Relaxed structures from a DFT study of a Si vacancy near the interface of HfO2 on Si(001)

They can include metastable forms and reference structures, such as a clean host or a free molecule. Learned potentials proposed many of the starting structures, and made any amorphous part.

A periodic cell (H4Hf39O90Si103), relaxed in HSE06:
236
Lattice="10.8885 0 0 0 10.8885 0 -0.3885 -0.5417 31.6355" pbc="T T T"
O 1.728 9.54 0.057
O 6.803 9.688 0.221
O 1.38 4.229 0.273
Si 7.787 8.358 0.44
Si 0.384 10.444 0.364
Si 2.491 3.044 0.586
Si 0.171 5.289 0.647
Si 2.719 8.397 0.702
Si 6.001 4.902 0.81
Si 5.953 0.046 0.875
Si 7.689 3.178 0.991
Si 9.66 9.249 1.568
Si 1.27 1.341 1.717
Si 6.78 6.811 1.939
Si 1.386 6.859 1.913
Si 4.135 4.008 1.96
Si 9.506 4.198 2.004
Si 4.189 9.699 1.964
Si 7.202 1.381 2.49
Si 2.648 0.093 3.209
Si 10.767 2.645 3.18
Si 2.71 5.419 3.246
Si 10.808 8.126 3.246
Si 5.365 8.156 3.275
Si 5.418 2.666 3.418
Si 8.147 5.546 3.362
Si 9.089 1.4 4.298
Si 1.254 4.052 4.534
Si 1.207 9.613 4.523
Si 3.934 6.856 4.626
Si 6.674 9.508 4.643
Si 3.942 1.385 4.686
Si 6.672 4.204 4.663
Si 9.471 6.87 4.704
Si 10.547 0.035 5.749
Si 8.013 2.76 5.917
Si 10.814 5.425 5.944
Si 2.535 8.229 5.924
Si 5.312 -0.008 5.97
Si 2.558 2.751 5.976
Si 5.275 5.515 5.999
Si 8.052 8.211 5.994
Si 1.085 1.369 7.185
Si 6.662 1.386 7.302
Si 3.923 4.111 7.336
Si 9.402 4.088 7.272
Si 1.234 6.821 7.313
Si 6.658 6.854 7.324
Si 3.916 9.534 7.299
Si 9.38 9.583 7.315
Si 2.491 0.02 8.56
Si 10.723 2.729 8.638
Si 8.027 5.453 8.613
Si 10.728 8.18 8.649
Si 8.002 0.025 8.681
Si 5.284 2.726 8.665
Si 2.574 5.468 8.7
Si 5.27 8.186 8.666
Si 3.85 1.356 9.965
Si 9.372 1.393 10.017
Si 1.184 4.08 10.023
Si 6.668 4.115 9.979
Si 3.95 6.817 10.049
Si 9.358 6.8 10.004
Si 1.214 9.542 9.982
Si 6.608 9.544 10.025
Si -0.135 0.022 11.333
Si 8.018 2.78 11.345
Si 7.941 8.119 11.347
Si 5.198 0.004 11.353
Si 2.535 2.705 11.379
Si 5.31 5.425 11.376
Si 10.715 5.442 11.386
Si 2.562 8.188 11.358
Si 6.561 1.458 12.604
Si 9.345 9.521 12.573
Si 3.931 4.055 12.708
Si 1.235 6.798 12.707
Si 1.187 1.353 12.782
Si 9.361 4.091 12.784
Si 6.623 6.758 12.797
Si 3.874 9.518 12.779
Si 7.961 0.062 13.783
Si 10.675 8.167 13.938
Si 5.256 2.716 14.118
Si 2.633 5.431 14.073
Si 5.205 8.104 14.123
Si 2.527 -0.007 14.18
Si -0.139 2.747 14.154
Si 7.985 5.392 14.193
Si 6.662 9.611 15.136
Si 9.219 1.333 15.275
Si 9.456 6.787 15.393
Si 1.102 9.434 15.408
Si 3.948 1.322 15.547
Si 1.3 4.111 15.497
Si 6.579 4.04 15.587
Si 3.909 6.734 15.613
Si 8.088 8.355 16.412
Si 10.299 -0.282 16.535
Si 1.969 7.629 16.627
Si 5.528 -0.003 16.734
Si 0.321 5.881 16.695
Si 7.659 2.3 16.756
Si 2.894 2.975 16.875
Si 5.125 5.212 17.086
O 9.153 9.495 17.182
O 6.613 1.121 17.298
O 6.956 7.676 17.316
O 4.011 4.03 17.551
H 8.358 2.835 17.948
O 10.563 0.422 18.001
H 2.165 8.06 18.028
O 4.976 9.911 17.953
O -0.048 5.424 18.199
O 2.333 2.326 18.268
O 5.716 5.762 18.514
Hf 5.956 7.994 19.028
Hf 9.205 10.216 19.287
Hf 0.973 1.385 19.433
O 7.7 8.964 19.412
O 1.646 10.285 19.522
O 3.883 7.881 19.57
Hf 3.651 9.987 19.693
O 10.55 2.826 19.767
O 8.054 0.867 19.876
O 4.292 1.052 19.949
Hf 10.085 4.847 19.934
O 8.552 6.139 19.85
O 5.937 2.998 20.038
Hf 3.905 3.162 20.194
O 10.087 8.734 20.291
Hf 6.798 4.949 20.442
O 2.447 4.552 20.481
O 8.474 3.761 20.617
O 5.461 9.718 20.61
O 6.493 7.118 20.741
O 10.463 0.366 20.761
Hf 6.214 0.891 20.768
O 2.054 1.966 21.043
O 4.781 5.046 21.04
Hf 3.305 6.597 21.127
Hf 8.361 7.833 21.171
Hf 9.183 2.002 21.345
O 0.299 5.252 21.527
Hf 0.822 9.553 21.454
O 1.48 7.622 21.57
O 2.907 10.065 21.618
O 7.583 9.863 21.903
O 7.303 1.918 22.17
O 4.003 2.869 22.225
Hf 1.619 3.785 22.266
O 4.38 7.654 22.314
O 9.093 6.33 22.422
O -0.263 2.789 22.548
O 6.862 4.932 22.486
O 5.228 0.469 22.634
Hf 3.184 0.863 22.712
Hf 5.668 9.084 22.741
O 10.134 8.707 22.833
O 3.005 5.402 22.928
Hf 0.116 6.734 22.993
Hf 4.988 4.497 23.221
O 1.026 -0.307 23.269
O 7.378 7.941 23.265
O 9.174 0.741 23.432
O 1.997 2.222 23.649
Hf 8.583 9.72 23.721
O 0.819 5.007 24.041
Hf 7.787 5.984 24.026
Hf 0.177 1.444 24.078
Hf 6.785 1.474 24.086
O 1.602 7.676 24.334
O 5.973 3.209 24.358
O 6.611 10.344 24.437
O 3.298 -0.265 24.457
O 5.685 5.959 24.519
O 4.95 8.544 24.746
O 9.88 6.614 24.832
Hf 2.579 5.925 24.933
O 3.643 4.187 25.108
O 8.496 4.382 25.212
Hf 1.631 9.552 25.192
O 0.209 2.816 25.532
O 5.122 1.333 25.666
O 8.785 9.57 25.709
O 0.725 0.375 25.778
O 7.943 1.486 25.797
Hf 10.458 4.752 25.756
Hf 4.81 10.25 25.841
O 7.596 6.983 25.885
Hf 5.62 7.214 26.122
Hf 4.334 2.961 26.482
O 1.367 5.553 26.515
O 3.602 6.758 26.502
Hf 9.374 7.732 26.558
O 0.302 8.698 26.661
O 3.075 9.427 26.693
Hf 7.753 3.271 26.879
O 5.899 4.171 26.918
O 6.149 9.158 27.061
Hf 7.99 -0.13 27.32
O 9.745 3.348 27.348
Hf 0.451 1.791 27.355
O 2.461 2.658 27.39
O 9.887 5.956 27.508
O 9.813 0.442 27.862
O 4.451 0.311 28.083
O 7.139 1.711 28.096
Hf 2.234 6.513 28.09
O 5.944 6.746 28.181
O 8.891 8.85 28.212
O 1.413 0.151 28.512
Hf 3.047 9.842 28.629
O 7.804 4.346 28.736
Hf -0.104 9.658 28.657
O 4.719 2.924 28.78
O 3.618 5.223 28.768
Hf 5.798 4.855 28.924
O 1.634 8.329 28.881
Hf 10.028 4.572 29.032
O 6.967 -0.464 29.149
O 0.469 2.89 29.113
Hf 2.446 3.525 29.231
O 1.144 5.256 29.184
Hf 6.353 8.494 29.209
Hf 5.677 1.147 29.38
O 4.456 8.785 29.566
O 7.42 7.355 30.522
O 10.314 10.151 30.512
O 2.777 2.281 30.757
O 5.511 4.698 30.863
O 9.863 5.107 30.932
H 7.55 2.159 31.21
H 2.984 7.095 31.236
O 5.242 0.518 31.274

A periodic cell (H4Hf39O90Si103, net moment 2 μB), relaxed in HSE06:
236
Lattice="10.8885 0 0 0 10.8885 0 -0.3885 -0.5417 31.6355" pbc="T T T"
O 1.745 9.545 0.046
O 6.802 9.687 0.215
O 1.384 4.231 0.273
Si 7.793 8.362 0.436
Si 0.397 10.442 0.356
Si 2.494 3.046 0.585
Si 0.173 5.29 0.646
Si 2.726 8.397 0.698
Si 6.005 4.903 0.809
Si 5.953 0.044 0.87
Si 7.692 3.175 0.991
Si 9.669 9.26 1.559
Si 1.274 1.341 1.714
Si 6.787 6.814 1.936
Si 1.386 6.863 1.909
Si 4.138 4.01 1.959
Si 9.51 4.197 2.003
Si 4.192 9.7 1.965
Si 7.201 1.376 2.489
Si 2.651 0.095 3.208
Si 10.769 2.643 3.179
Si 2.712 5.423 3.243
Si 10.809 8.133 3.242
Si 5.376 8.163 3.275
Si 5.421 2.665 3.418
Si 8.151 5.547 3.36
Si 9.092 1.393 4.298
Si 1.255 4.056 4.531
Si 1.211 9.614 4.522
Si 3.941 6.859 4.623
Si 6.673 9.522 4.649
Si 3.943 1.388 4.686
Si 6.676 4.204 4.661
Si 9.472 6.875 4.701
Si 10.552 0.034 5.75
Si 8.015 2.757 5.915
Si -0.074 5.429 5.941
Si 2.54 8.229 5.921
Si 5.307 -0.005 5.975
Si 2.558 2.755 5.974
Si 5.279 5.516 5.997
Si 8.053 8.216 5.993
Si 1.087 1.372 7.185
Si 6.663 1.388 7.302
Si 3.925 4.113 7.334
Si 9.403 4.089 7.269
Si 1.237 6.822 7.31
Si 6.66 6.857 7.322
Si 3.914 9.535 7.301
Si 9.383 9.584 7.315
Si 2.49 0.023 8.561
Si 10.724 2.732 8.637
Si 8.029 5.455 8.61
Si 10.731 8.181 8.648
Si 8.004 0.027 8.68
Si 5.286 2.729 8.665
Si 2.576 5.47 8.699
Si 5.272 8.188 8.665
Si 3.852 1.358 9.964
Si 9.373 1.395 10.016
Si 1.186 4.081 10.021
Si 6.669 4.117 9.978
Si 3.951 6.819 10.048
Si 9.36 6.8 10.002
Si 1.215 9.544 9.982
Si 6.61 9.545 10.024
Si -0.134 0.024 11.333
Si 8.019 2.782 11.344
Si 7.943 8.12 11.345
Si 5.199 0.006 11.352
Si 2.537 2.707 11.378
Si 5.311 5.426 11.375
Si 10.717 5.444 11.384
Si 2.563 8.191 11.357
Si 6.563 1.459 12.603
Si 9.347 9.522 12.572
Si 3.933 4.057 12.707
Si 1.237 6.8 12.705
Si 1.189 1.354 12.78
Si 9.363 4.093 12.782
Si 6.625 6.76 12.795
Si 3.876 9.52 12.778
Si 7.962 0.064 13.782
Si 10.676 8.169 13.936
Si 5.257 2.718 14.116
Si 2.635 5.433 14.071
Si 5.207 8.106 14.121
Si 2.529 -0.005 14.178
Si -0.138 2.749 14.153
Si 7.987 5.394 14.191
Si 6.663 9.613 15.134
Si 9.221 1.334 15.273
Si 9.458 6.789 15.391
Si 1.103 9.436 15.406
Si 3.949 1.324 15.546
Si 1.301 4.112 15.496
Si 6.581 4.042 15.585
Si 3.91 6.736 15.611
Si 8.09 8.356 16.41
Si 10.301 -0.28 16.533
Si 1.97 7.631 16.626
Si 5.53 -0.002 16.732
Si 0.322 5.882 16.693
Si 7.661 2.302 16.753
Si 2.896 2.977 16.873
Si 5.126 5.214 17.084
O 9.154 9.497 17.181
O 6.615 1.122 17.296
O 6.958 7.677 17.314
O 4.012 4.033 17.548
H 8.362 2.835 17.946
O 10.564 0.424 17.999
H 2.166 8.06 18.028
O 4.978 9.913 17.952
O -0.047 5.426 18.198
O 2.334 2.329 18.267
O 5.717 5.764 18.512
Hf 5.957 7.996 19.026
Hf 9.206 10.218 19.284
Hf 0.974 1.387 19.431
O 7.701 8.966 19.41
O 1.647 10.288 19.52
O 3.884 7.883 19.568
Hf 3.652 9.989 19.691
O 10.551 2.828 19.766
O 8.552 6.141 19.848
O 8.055 0.869 19.875
O 4.293 1.054 19.947
Hf 10.086 4.849 19.933
O 5.938 3 20.037
Hf 3.906 3.164 20.192
O 10.088 8.736 20.289
Hf 6.799 4.95 20.441
O 2.448 4.554 20.479
O 8.475 3.763 20.615
O 5.462 9.72 20.609
O 6.494 7.12 20.739
O 10.464 0.368 20.759
Hf 6.215 0.892 20.767
O 2.055 1.968 21.041
O 4.782 5.048 21.038
Hf 3.306 6.599 21.125
Hf 8.362 7.835 21.169
Hf 9.184 2.004 21.344
O 0.3 5.255 21.525
Hf 0.823 9.556 21.452
O 1.48 7.624 21.567
O 2.908 10.066 21.616
O 7.583 9.865 21.902
O 7.304 1.919 22.169
O 4.005 2.871 22.223
Hf 1.619 3.787 22.264
O 4.381 7.656 22.313
O 9.094 6.332 22.419
O -0.262 2.791 22.546
O 6.863 4.933 22.484
O 5.229 0.47 22.633
Hf 3.185 0.865 22.71
Hf 5.669 9.085 22.741
O 10.135 8.709 22.831
O 3.006 5.404 22.926
Hf 0.117 6.736 22.99
Hf 4.988 4.499 23.219
O 1.028 -0.305 23.267
O 7.379 7.943 23.263
O 9.176 0.743 23.43
O 1.998 2.224 23.647
Hf 8.584 9.722 23.719
O 0.82 5.009 24.039
Hf 7.788 5.986 24.024
Hf 0.178 1.446 24.076
Hf 6.785 1.476 24.084
O 1.603 7.678 24.331
O 5.972 3.211 24.358
O 6.612 10.346 24.436
O 3.3 -0.263 24.455
O 5.687 5.961 24.517
O 4.951 8.545 24.744
O 9.881 6.616 24.83
Hf 2.58 5.927 24.931
O 3.644 4.189 25.106
O 8.498 4.384 25.21
Hf 1.632 9.554 25.189
O 0.211 2.818 25.53
O 5.123 1.334 25.665
O 8.786 9.572 25.707
O 0.726 0.377 25.776
O 7.944 1.488 25.794
Hf 10.459 4.754 25.754
Hf 4.811 10.252 25.84
O 7.598 6.984 25.883
Hf 5.621 7.215 26.121
Hf 4.336 2.964 26.478
O 1.368 5.555 26.513
O 3.603 6.759 26.5
Hf 9.375 7.733 26.555
O 0.303 8.7 26.657
O 3.077 9.428 26.691
Hf 7.755 3.273 26.877
O 5.901 4.174 26.916
O 6.151 9.159 27.06
Hf 7.992 -0.129 27.318
O 9.747 3.35 27.346
Hf 0.454 1.794 27.353
O 2.463 2.66 27.387
O 9.888 5.958 27.506
O 9.814 0.445 27.858
O 4.453 0.311 28.081
O 7.14 1.713 28.093
Hf 2.236 6.513 28.088
O 5.945 6.748 28.18
O 8.893 8.853 28.209
O 1.415 0.153 28.507
Hf 3.049 9.843 28.628
O 7.806 4.347 28.734
Hf -0.102 9.661 28.65
O 4.721 2.926 28.777
O 3.62 5.224 28.768
Hf 5.8 4.856 28.923
O 1.635 8.33 28.876
Hf 10.029 4.574 29.03
O 6.969 -0.461 29.147
O 0.471 2.892 29.111
Hf 2.447 3.526 29.229
O 1.145 5.257 29.183
Hf 6.354 8.496 29.209
Hf 5.678 1.149 29.377
O 4.457 8.786 29.565
O 7.428 7.358 30.518
O 10.323 10.153 30.506
O 2.78 2.283 30.755
O 5.516 4.698 30.862
O 9.864 5.106 30.931
H 7.553 2.157 31.211
H 2.994 7.091 31.237
O 5.243 0.518 31.271

A periodic cell (H4Hf39O90Si103, charge -1, net moment 1 μB), relaxed in HSE06:
236
Lattice="10.8885 0 0 0 10.8885 0 -0.3885 -0.5417 31.6355" pbc="T T T"
O 1.726 9.536 0.062
O 6.787 9.665 0.141
O 1.404 4.24 0.239
Si 7.786 8.343 0.446
Si 0.385 10.444 0.383
Si 2.499 3.042 0.588
Si 0.186 5.287 0.651
Si 2.72 8.395 0.714
Si 6.002 4.922 0.82
Si 5.958 0.02 0.865
Si 7.671 3.181 0.97
Si 9.644 9.265 1.58
Si 1.276 1.344 1.723
Si 1.389 6.854 1.923
Si 4.142 4.002 1.964
Si 9.51 4.183 1.977
Si 6.761 6.827 1.964
Si 4.207 9.671 1.981
Si 7.229 1.352 2.46
Si 2.662 0.086 3.203
Si 10.771 2.647 3.183
Si 10.794 8.117 3.245
Si 2.723 5.419 3.252
Si 8.156 5.538 3.343
Si 5.43 2.631 3.401
Si 5.415 8.2 3.352
Si 9.081 1.373 4.255
Si 6.86 9.686 4.448
Si 1.261 4.051 4.525
Si 1.213 9.599 4.512
Si 6.678 4.184 4.642
Si 3.957 6.857 4.616
Si 3.967 1.351 4.692
Si 9.447 6.872 4.711
Si 10.535 0.015 5.723
Si 5.355 -0.097 5.908
Si 8.007 2.725 5.893
Si 10.804 5.416 5.932
Si 2.539 8.21 5.917
Si 7.974 8.238 5.928
Si 2.562 2.729 5.958
Si 5.277 5.494 5.987
Si 1.079 1.349 7.163
Si 6.64 1.347 7.265
Si 3.924 4.09 7.321
Si 9.393 4.065 7.25
Si 1.228 6.808 7.301
Si 6.667 6.846 7.296
Si 3.926 9.529 7.275
Si 9.355 9.547 7.275
Si 2.489 0 8.539
Si 5.285 2.7 8.645
Si 10.719 2.711 8.619
Si 8.02 5.436 8.591
Si 5.264 8.164 8.643
Si 10.716 8.169 8.627
Si 8 0.008 8.651
Si 2.572 5.452 8.684
Si 3.845 1.338 9.947
Si 9.366 1.374 9.997
Si 1.181 4.063 10.006
Si 6.665 4.095 9.96
Si 3.947 6.802 10.034
Si 9.354 6.781 9.985
Si 1.206 9.528 9.963
Si 6.605 9.526 10.001
Si -0.14 0.008 11.319
Si 5.197 -0.012 11.335
Si 8.016 2.764 11.33
Si 7.938 8.105 11.329
Si 2.557 8.175 11.341
Si 2.533 2.69 11.364
Si 5.307 5.407 11.361
Si 10.713 5.428 11.371
Si 6.559 1.441 12.592
Si 9.341 9.507 12.56
Si 3.928 4.04 12.696
Si 1.232 6.786 12.694
Si 1.184 1.339 12.769
Si 9.359 4.077 12.771
Si 6.621 6.744 12.781
Si 3.872 9.505 12.765
Si 7.959 0.048 13.775
Si 10.673 8.157 13.927
Si -0.14 2.736 14.144
Si 5.255 2.703 14.107
Si 2.631 5.419 14.062
Si 5.205 8.092 14.111
Si 2.527 -0.018 14.169
Si 7.984 5.382 14.181
Si 6.66 9.599 15.132
Si 9.219 1.321 15.266
Si 9.455 6.778 15.385
Si 1.1 9.425 15.4
Si 3.946 1.311 15.542
Si 1.299 4.101 15.491
Si 6.577 4.031 15.578
Si 3.908 6.723 15.603
Si 8.093 8.349 16.408
Si 10.302 10.601 16.533
Si 1.969 7.62 16.619
Si 5.529 -0.011 16.73
Si 7.66 2.292 16.745
Si 0.32 5.872 16.689
Si 2.896 2.968 16.869
Si 5.125 5.206 17.081
O 9.155 9.49 17.186
O 6.615 1.113 17.295
O 6.969 7.671 17.325
O 4.012 4.023 17.55
H 8.358 2.827 17.939
O 10.568 0.418 18.002
H 2.168 8.05 18.021
O 4.982 9.907 17.96
O -0.05 5.424 18.199
O 2.33 2.323 18.266
O 5.713 5.76 18.511
Hf 5.956 7.997 19.023
Hf 9.206 10.22 19.288
Hf 0.975 1.39 19.435
O 7.696 8.974 19.419
O 1.651 10.291 19.532
O 3.885 7.888 19.578
Hf 3.658 9.995 19.7
O 10.553 2.832 19.771
O 8.058 0.873 19.881
O 4.299 1.06 19.95
Hf 10.09 4.854 19.938
O 8.557 6.147 19.86
O 5.94 3.006 20.052
Hf 3.909 3.17 20.206
O 10.083 8.743 20.305
Hf 6.8 4.955 20.448
O 2.45 4.563 20.488
O 8.478 3.769 20.623
O 5.461 9.727 20.623
O 6.492 7.12 20.735
O 10.466 0.373 20.764
Hf 6.22 0.893 20.778
O 2.057 1.976 21.045
O 4.783 5.056 21.047
Hf 3.311 6.609 21.138
Hf 8.353 7.842 21.177
Hf 9.188 2.009 21.351
O 0.3 5.265 21.533
Hf 0.826 9.566 21.464
O 1.484 7.634 21.576
O 2.913 10.074 21.626
O 7.579 9.88 21.913
O 7.311 1.923 22.177
O 4.002 2.884 22.235
Hf 1.623 3.798 22.275
O 4.387 7.666 22.326
O 9.096 6.351 22.433
O 6.865 4.953 22.491
O 5.227 0.483 22.642
O -0.259 2.8 22.552
Hf 3.182 0.873 22.726
Hf 5.664 9.105 22.763
O 3.009 5.414 22.938
O 10.145 8.726 22.85
Hf 0.121 6.747 23.003
Hf 4.993 4.515 23.234
O 1.04 -0.284 23.271
O 7.377 7.957 23.267
O 9.186 0.75 23.435
O 1.999 2.24 23.657
Hf 8.586 9.733 23.73
O 0.823 5.021 24.049
Hf 7.789 5.999 24.039
Hf 0.18 1.46 24.089
Hf 6.787 1.49 24.096
O 1.611 7.691 24.339
O 5.987 3.229 24.353
O 6.613 10.36 24.446
O 3.306 -0.247 24.469
O 5.689 5.978 24.532
O 9.884 6.629 24.84
O 4.952 8.565 24.765
Hf 2.587 5.938 24.948
O 3.651 4.201 25.128
O 8.5 4.399 25.219
Hf 1.636 9.565 25.208
O 0.216 2.833 25.541
O 5.122 1.359 25.679
O 8.787 9.585 25.715
O 0.729 0.39 25.783
O 7.948 1.501 25.798
Hf 10.46 4.768 25.769
O 7.601 7.004 25.89
Hf 4.814 10.273 25.867
Hf 5.628 7.238 26.146
Hf 4.332 2.978 26.518
O 1.37 5.576 26.524
O 3.606 6.779 26.511
Hf 9.382 7.75 26.569
O 0.307 8.711 26.657
O 3.076 9.453 26.709
Hf 7.753 3.284 26.891
O 5.904 4.19 26.926
O 6.156 9.181 27.074
Hf 7.989 -0.122 27.335
Hf 0.451 1.806 27.37
O 2.458 2.676 27.414
O 9.746 3.365 27.352
O 9.885 5.972 27.513
O 9.814 0.458 27.869
O 4.46 0.326 28.097
O 7.146 1.719 28.098
Hf 2.242 6.531 28.105
O 5.951 6.772 28.2
O 8.899 8.868 28.22
O 1.411 0.172 28.519
O 7.808 4.359 28.743
Hf -0.101 9.677 28.678
Hf 3.051 9.865 28.651
O 4.731 2.939 28.788
O 3.619 5.231 28.769
Hf 5.802 4.878 28.944
O 1.63 8.351 28.881
Hf 10.023 4.59 29.046
O 0.461 2.907 29.122
O 6.973 -0.45 29.162
O 1.142 5.276 29.185
Hf 2.435 3.542 29.26
Hf 6.355 8.509 29.269
Hf 5.687 1.167 29.404
O 4.439 8.773 29.56
O 7.438 7.325 30.524
O 10.322 10.162 30.522
O 2.785 2.273 30.752
O 5.496 4.729 30.869
O 9.878 5.125 30.934
H 7.494 2.207 31.157
H 2.968 7.092 31.236
O 5.223 0.492 31.259

A periodic cell (H4Hf39O90Si103, charge -2), relaxed in HSE06:
236
Lattice="10.8885 0 0 0 10.8885 0 -0.3885 -0.5417 31.6355" pbc="T T T"
O 6.762 9.614 0.048
O 1.642 9.47 0.078
O 1.426 4.224 0.212
Si 0.297 10.379 0.433
Si 7.901 8.37 0.45
Si 2.507 3.014 0.593
Si 0.198 5.255 0.659
Si 2.674 8.355 0.706
Si 6.017 4.914 0.838
Si 5.952 10.851 0.83
Si 7.657 3.132 0.981
Si 1.269 1.311 1.704
Si 9.461 9.546 1.75
Si 1.377 6.82 1.939
Si 6.804 6.837 1.938
Si 4.188 9.636 1.95
Si 4.151 3.981 1.966
Si 9.509 4.145 1.969
Si 7.231 1.262 2.461
Si 10.751 8.151 3.137
Si 2.66 0.068 3.188
Si 10.771 2.61 3.176
Si 2.726 5.396 3.247
Si 8.164 5.526 3.329
Si 5.425 8.188 3.324
Si 5.447 2.593 3.385
Si 9.063 1.328 4.226
Si 6.844 9.709 4.428
Si 1.25 4.037 4.514
Si 1.194 9.563 4.468
Si 6.681 4.165 4.621
Si 3.965 6.849 4.597
Si 3.961 1.34 4.678
Si 9.467 6.891 4.661
Si 10.532 -0.009 5.69
Si 2.554 2.717 5.943
Si 8.016 2.711 5.871
Si 10.796 5.422 5.904
Si 2.533 8.2 5.889
Si 7.975 8.238 5.886
Si 5.337 10.784 5.905
Si 5.28 5.483 5.964
Si 1.068 1.333 7.141
Si 6.639 1.341 7.248
Si 9.388 4.065 7.227
Si 3.922 4.08 7.302
Si 1.229 6.799 7.279
Si 6.67 6.845 7.265
Si 3.909 9.518 7.262
Si 9.352 9.535 7.251
Si 2.477 -0.009 8.527
Si 7.999 -0.001 8.631
Si 5.284 2.692 8.629
Si 10.715 2.707 8.595
Si 8.017 5.434 8.571
Si 5.262 8.156 8.621
Si 10.713 8.16 8.607
Si 2.571 5.443 8.666
Si 3.842 1.331 9.931
Si 6.662 4.092 9.944
Si 9.363 1.369 9.979
Si 1.178 4.054 9.988
Si 3.946 6.795 10.017
Si 9.351 6.775 9.969
Si 1.198 9.521 9.951
Si 6.602 9.519 9.983
Si 5.195 -0.018 11.321
Si 10.743 0.003 11.308
Si 8.013 2.759 11.315
Si 5.305 5.402 11.349
Si 7.937 8.1 11.316
Si 2.555 8.169 11.327
Si 2.531 2.683 11.35
Si 10.711 5.422 11.356
Si 6.558 1.436 12.581
Si 9.336 9.502 12.552
Si 3.925 4.035 12.685
Si 1.23 6.781 12.682
Si 1.182 1.334 12.758
Si 9.356 4.072 12.759
Si 6.619 6.74 12.771
Si 3.87 9.499 12.753
Si 7.956 0.043 13.77
Si 10.672 8.153 13.919
Si -0.141 2.731 14.134
Si 5.253 2.699 14.098
Si 2.628 5.414 14.052
Si 5.204 8.088 14.103
Si 2.526 -0.024 14.16
Si 7.983 5.378 14.173
Si 6.658 9.595 15.13
Si 9.22 1.316 15.261
Si 9.454 6.775 15.38
Si 1.098 9.421 15.395
Si 3.945 1.308 15.534
Si 1.296 4.098 15.484
Si 6.574 4.029 15.571
Si 3.905 6.718 15.594
Si 8.095 8.348 16.408
Si 10.303 10.6 16.534
Si 1.968 7.615 16.614
Si 5.529 -0.014 16.727
Si 7.659 2.29 16.736
Si 0.318 5.868 16.688
Si 2.893 2.965 16.861
Si 5.121 5.204 17.078
O 9.156 9.489 17.188
O 6.616 1.111 17.29
O 6.974 7.672 17.331
O 4.007 4.021 17.542
H 8.358 2.823 17.932
O 10.571 0.415 18.005
H 2.175 8.043 18.016
O 4.984 9.908 17.962
O 2.317 2.316 18.249
O -0.051 5.424 18.201
O 5.706 5.762 18.509
Hf 5.956 8 19.025
Hf 9.21 10.223 19.293
Hf 0.98 1.396 19.44
O 7.696 8.98 19.423
O 1.656 10.297 19.539
O 3.887 7.895 19.587
Hf 3.664 10.005 19.709
O 10.555 2.836 19.775
O 8.064 0.878 19.886
Hf 10.095 4.858 19.948
O 8.563 6.15 19.87
O 4.311 1.069 19.951
O 5.948 3.015 20.066
Hf 3.919 3.178 20.234
O 10.082 8.75 20.318
O 2.458 4.572 20.499
Hf 6.806 4.959 20.462
O 8.487 3.775 20.641
O 5.464 9.731 20.631
O 6.495 7.121 20.732
O 10.471 0.378 20.768
Hf 6.228 0.888 20.79
O 2.066 1.987 21.048
O 4.79 5.064 21.061
Hf 3.319 6.62 21.153
Hf 8.349 7.851 21.187
Hf 9.196 2.01 21.365
O 0.305 5.276 21.542
Hf 0.832 9.576 21.476
O 1.491 7.644 21.584
O 2.921 10.082 21.632
O 7.579 9.895 21.919
O 7.318 1.922 22.186
O 4.006 2.895 22.254
Hf 1.629 3.812 22.29
O 4.397 7.675 22.339
O 9.103 6.37 22.443
O 6.872 4.974 22.501
O 5.226 0.49 22.648
O -0.251 2.811 22.557
Hf 3.18 0.876 22.746
Hf 5.664 9.121 22.79
O 10.16 8.744 22.867
O 3.015 5.426 22.953
Hf 0.128 6.758 23.018
O 1.058 -0.26 23.27
Hf 5.002 4.536 23.256
O 7.38 7.971 23.271
O 9.203 0.757 23.431
O 2.003 2.255 23.667
Hf 8.592 9.747 23.74
Hf 0.187 1.474 24.103
Hf 6.786 1.503 24.11
O 0.83 5.032 24.06
Hf 7.796 6.015 24.057
O 1.624 7.7 24.345
O 6.008 3.249 24.352
O 3.314 -0.236 24.481
O 6.617 10.371 24.451
O 5.698 5.997 24.551
O 9.89 6.64 24.848
O 4.955 8.581 24.786
Hf 2.598 5.95 24.971
O 3.661 4.212 25.151
O 8.506 4.413 25.226
Hf 1.64 9.569 25.229
O 0.226 2.845 25.554
O 5.121 1.382 25.686
O 8.793 9.596 25.718
O 0.733 0.4 25.789
O 7.954 1.511 25.794
Hf 10.465 4.78 25.785
O 7.61 7.023 25.9
Hf 4.816 10.292 25.897
Hf 5.642 7.263 26.182
O 1.376 5.596 26.538
O 3.616 6.792 26.531
Hf 4.328 2.987 26.556
Hf 9.396 7.766 26.584
O 0.317 8.718 26.65
O 3.076 9.47 26.724
Hf 7.753 3.29 26.9
O 5.907 4.201 26.936
O 6.167 9.202 27.079
Hf 7.99 -0.125 27.352
Hf 0.449 1.812 27.389
O 2.453 2.69 27.442
O 9.747 3.373 27.356
O 9.885 5.982 27.517
O 9.814 0.468 27.881
O 4.467 0.333 28.097
O 7.15 1.719 28.095
Hf 2.252 6.542 28.133
O 5.962 6.789 28.232
O 8.907 8.884 28.224
O 1.408 0.187 28.535
O 7.812 4.361 28.747
Hf -0.104 9.694 28.725
Hf 3.054 9.877 28.674
O 4.742 2.944 28.793
O 3.62 5.23 28.789
O 1.624 8.367 28.885
Hf 5.808 4.888 28.963
O 0.45 2.916 29.134
Hf 10.013 4.599 29.059
O 6.978 -0.444 29.175
O 1.135 5.289 29.191
Hf 2.418 3.55 29.297
Hf 5.694 1.174 29.42
Hf 6.367 8.514 29.353
O 4.421 8.755 29.549
O 7.519 7.324 30.517
O 10.301 10.158 30.544
O 2.795 2.249 30.748
O 5.513 4.716 30.878
O 9.883 5.101 30.944
H 7.45 2.185 31.147
O 5.2 0.454 31.237
H 2.927 7.079 31.208
